Crystal  Symmetry  Case  Method  Result
ordered PdGe0.5Si0.5  P2_1  (100) face, t_film = 4.9 Å  PBEsol  electronic DOS in a window of about ±0.2 eV centered on the Fermi energy 0.252 states/eV per atom
AuCuSn2  P-3m1  -  PBE  electronic DOS in a window of about ±0.2 eV centered on the Fermi energy 0.346 states/eV per atom; mean magnitude of the group velocity on the Fermi surface 10.89 10⁵ m/s; polycrystalline shear modulus in the Voigt-Reuss-Hill approximation 26.57 GPa; Hill Young's modulus EH 71.37 GPa; single-crystal elastic constant C11 100.9 GPa; single-crystal elastic constant C12 67.37 GPa